formula & space group & method & result \\
\hline
K3 Na1 O12 Tc2 W2 & R-3m, rhombohedral & r2SCAN+rVV10 & E_form -2.18 eV/atom \\
Co1 O6 Os1 Ta1 & P42nm, tetragonal & r2SCAN & D_calc 8.82 g/cm^3; cohesive energy per atom 6.11 eV/atom \\